First-principles data

Formula, Space group, Case, Functional, Remark, Result
AgIn₃Nd, "I4mm, tetragonal", -, DFT-HSE06, -, net moment 0.61 μB per atom
KLuTe₂, "R3̄m, rhombohedral", -, DFT-HSE06, -, calculated band gap 1.95 eV
Co₄Fe₄MnPt₃, "Pmmm, orthorhombic", -, PBEsol+DMFT, -, largest lasting moment of a d shell in the paramagnet 3.722 μB; largest instantaneous moment of a d shell 3.861 μB
Fe3SnSe2, P63/mmc, -, r2SCAN+rVV10, -, lowest optical phonon at the zone centre (negative if imaginary) -69.29 cm⁻¹
Ca2PbI6, P-31m, -, DD-r2SCANH, -, calculated smallest direct gap 4.928 eV
Hf2Co6B, Fm-3m, -1.5% biaxial strain in the (001) plane, DFT-PBEsol, -, volume 11.2 Å³ per atom
CuMoRuW, "Pmm2, orthorhombic", external pressure of 7.5 GPa, PET-MAD-S 1.6 (machine-learned potential), -, volume 13.8 Å³ per atom
Pd2AgSb, P4/mmm, -, DFT-r2SCAN, -, density of states within about 0.2 eV of the Fermi level 0.343 states/eV per atom; mean Fermi velocity 7.262 10⁵ m/s
AuMnSe₄, "P2/m, monoclinic", collinear up-up-down state, DFT-r2SCAN, -, calculated band gap 0.00 eV
LiPtTaZn, "F4̄3m, cubic", -, PET-OMat-S (machine-learned potential), without LO-TO splitting, top optical phonon 406 cm⁻¹
Cu2HgSiS2TeSe, P1, -, DFT (LDA), -, calculated smallest direct gap 0.156 eV
Fe4PtNi, P6/mmm, -2% biaxial strain in the (0001) plane, DFT-PBEsol, -, net moment 1.23 μB per atom
BiGaSe₂Te, "P3m1, trigonal", -, LDA (VWN), -, density of states within about 0.2 eV of the Fermi level 0.095 states/eV per atom
Al₅InP₃Sb₃, "P3m1, trigonal", -, DFT-r2SCAN, -, lattice constant a 4.149 Å; lattice constant c 20.58 Å; density 3.831 g/cm³; mean distance to the nearest neighbour 2.487 Å; shortest distance from In to its first shell of neighbours 2.550 Å; longest distance from In to its first shell of neighbours 2.707 Å
C₈H₈N₂O₂, "C2/c, monoclinic", external pressure of 3 GPa, revPBE0, -, calculated smallest direct gap 4.307 eV
Cd3Be2STe4, Cm, +4.5% shear strain between [010] and [100], HISS, -, mean electron mass 0.18 electron masses